Simulation summary

- (0001) face of wurtzite-structure ZnO after hydroxylation, carrying 5.6 OH bridges per nm², In atom (in C2H6InO; bonded to O and C, and to 2 O of the surface) of the adsorbed product of the step O-InEt2* + H2O → O-InEt(OH)* + C2H6 (earlier: InEt3 binds at O-H and loses Et as C2H6), coverage 0.92 × 10¹⁴ cm⁻²: HSE06 ΔSCF on r2SCAN+rVV10 geometries (remark: its lab check passed, but had no case like this; the slab has an unscreened polarization field; the slab's own field lowers the top's lines by roughly 0.2 eV against the substrate's; its calibration, in a metal, may not carry over; the product may have lower forms) binding energy Eb of the indium 3d5/2 level with respect to the vacuum level of the surface without adsorbates (calibrated to one measured line) 447.80 eV
- clean In2O3(111) surface of the bixbyite phase, ligand transfer O* + SOF2 → O-SOF* + F*, which hands F to a top In atom (originally bonded to 5 O), 1.78 nm² surface cell: transition-state theory on rev-vdW-DF2//r2SCAN+rVV10 (remark: not checked against measurements; a higher saddle may lie on the way) log10(rate/s⁻¹) per free site, from the gas at 1 Torr and 150 °C -1.6, log10(rate/s⁻¹) per free site, from the gas at 1 Torr and 250 °C -1.2, log10(rate/s⁻¹) per free site, from the gas at 1 Torr and 350 °C -0.8
- sphalerite ZnSe, substitutional Pb impurity at the Zn site (Pb_Zn), total magnetic moment 1 μB for q = +1 and 0 μB for q = 0: HSE (remark: such barriers missed their lab check, and real ones can be far lower) Marcus-theory energy barrier to electron capture, initial charge +1 1.15 eV, classical barrier for hole capture at charge state 0 (configuration-coordinate diagram) 0.41 eV, ΔEb for h⁺ capture (Marcus), initial charge state 0 0.29 eV
- ZrSi2 in Cmcm, orthorhombic, substitutional Y impurity at the Zr site (Y_Zr), Δμi ≤ 0 and vacancy E_f ≥ 0 as the only bounds on the rich limits, no limits from other compounds: optB86b-vdW on r2SCAN geometries (remark: not checked against measurements) defect formation energy of dissolved Y, Zr-rich chemical potentials, bulk Y reference 0.38 eV, defect formation energy of dissolved Y, Si-rich chemical potentials, bulk Y reference -1.63 eV
- the reaction CH3CH2I* → CH2CH2I* + H* on Ru(0001) precovered with 4.9 I per nm², 1.02 nm² cell: RPBE//rev-vdW-DF2 (remark: the reactant is unbound in this method, so this means little) activation energy from the adsorbed reactant 1.64 eV
- homogeneous gas-phase protolytic reaction between Hf(CH3O)3I and HI producing Hf(CH3O)2I2 and CH3OH: ωB97M-V//ωB97X-D3(BJ) (remark: this method missed its lab check on activation energies) enthalpy barrier at 298 K with respect to the free reactants on the singlet potential energy surface 0.1 kJ mol⁻¹
- m-HfO2, substitutional Hg impurity at the Hf site (Hg_Hf), charge -1, spin 1/2, about C1 symmetry, nucleus: O with 2 Hf at 2.01 to 2.07 Å and 1 Hg at 2.12 Å, 2.69 Å from the atom with the most spin: r2SCAN on HSE06 geometries (remark: in a test radical the isotropic part was over 25% off the all-electron value) a_iso(¹⁷O) -57.7 MHz, ¹⁷O anisotropic HFCC A_aniso (A∥ = A_iso + 2A_aniso) -33.9 MHz
- amorphous oxide with a metal composition of In:Ga:Zn = 2:1:3, O atom (bonded to 2 In and 2 Zn; 3.98 Å from the defect) at an O vacancy (charge +2; the missing O was bonded to 2 In and 2 Zn; nearest metals Zn at 1.8 Å, In at 2.6 Å, Zn at 2.6 Å, In at 2.7 Å and In at 3.4 Å): LAK on r2SCAN geometries (remark: such values missed their lab check; a learned potential made the glass; includes a lasting rearrangement of the glass) ¹⁷O QCC (C_Q) -2.18 MHz
- cubic AlP, substitutional Pb impurity at the Al site (Pb_Al): r2SCAN with HSE06 band edges (remark: a further charge may be stable; this method missed its lab check) most positive thermodynamically stable charge state 1 e, lowest charge state that is stable 0.00 e
- H-elimination step BH2N(C(CH3)(NCH3))(CH3)(ad) → BHN(C(CH3)(NCH3))(CH3)(ad) + H(ad) on Rh(111): r2SCAN+rVV10//rev-vdW-DF2 (remark: the same calculation in rev-vdW-DF2 missed its lab check; a lower, chelated state may have been missed; the slab's lower magnetic state isn't used) activation energy from the adsorbed reactant 0.04 eV
- amorphous oxide with a metal composition of In:Ga:Zn = 1:1:2, O atom (neighbours Ga at 1.82 Å (which has 3 O), Zn at 1.90 Å (4 O), Zn at 1.98 Å (5 O); 5.04 Å from the defect) at an O vacancy (charge +1; the missing O was bonded to 2 Ga and 1 Zn; nearest metals Ga at 1.9 Å, Zn at 2.3 Å, Ga at 2.4 Å, Zn at 3.1 Å and Ga at 3.5 Å): HSE06 on r2SCAN geometries (remark: a learned potential made the glass; this form is never the stable one in HSE06) s-like net spin within the atom's PAW radius 0.006 electrons, np↑ − np↓ within the atomic PAW sphere 0.049 electrons
- baddeleyite (ZrO2), H–Nb complex (H_i–Nb_Zr), net charge 0 e: r²SCAN Bader partial charge q on one oxygen atom lying 2.9 Å from the defect center -1.33 e, mean QTAIM charge q(O) of 3 atoms 3.0 Å from the centre of the defect -1.31 e, Bader partial charge q on one zirconium atom lying 3.2 Å from the defect center 2.66 e, Bader partial charge q on one zirconium atom lying 3.5 Å from the defect center 2.66 e, Bader partial charge q on one oxygen atom lying 3.6 Å from the defect center -1.36 e, Bader partial charge q on one zirconium atom lying 3.6 Å from the defect center 2.66 e
- SiH2I2* → SiHI2* + H* on Ru/Si-terminated CsCl-type RuSi(110) with 7.2 Cl/nm² preadsorbed, surface cell area 0.97 nm²: r2SCAN+rVV10//rev-vdW-DF2 (remark: the same calculation in rev-vdW-DF2 missed its lab check on clean surfaces' barriers; the layer rearranges into a higher form than its reference, and a lower one may exist; the surface itself rearranges) activation barrier for the back reaction starting from separately adsorbed products 1.03 eV
- amorphous In-Ga-Zn oxide (In:Ga:Zn = 1:4:1), O atom (bonded to 1 In and 2 Ga; 2.98 Å from the defect) at an O vacancy (charge +2; the missing O was bonded to 2 Ga and 1 Zn; nearest metals Ga at 1.9 Å, Zn at 2.1 Å, Ga at 2.6 Å, Ga at 3.4 Å and Ga at 3.4 Å): r²SCAN (remark: such values missed their lab check; a learned potential made the glass; includes a lasting rearrangement of the glass) ¹⁷O QCC (C_Q) 4.81 MHz, EFG asymmetry parameter η 0.54
- HfO2:(La,Nb) in the polar Pca2₁ phase, on 6.25% and 6.25% of cation sites respectively, (001)-oriented film at -2% epitaxial strain, biaxial, one Hf28La2Nb2O64 special quasirandom structure, uniform switching through the Pbcm phase, oxygen ions passing through the cation planes: r²SCAN (remark: not checked against measurements) ΔEsw (switching barrier) 140.1 meV per formula unit, end-point energy difference of the switching path (final minus initial) at fixed dopant arrangement 1.9 meV per formula unit, c-axis spontaneous polarization, half the polarization change on switching 68.3 μC cm⁻²
- unpassivated Cu(111) surface, reaction Br* + H* → HBr (ligand's removal by adsorbed hydrogen; following HBr → Br* + H*), 0.88 nm² surface cell: RPBE//r2SCAN+rVV10 (remark: not checked against measurements; no saddle was found) forward reaction barrier, Ea,fwd 0.93 eV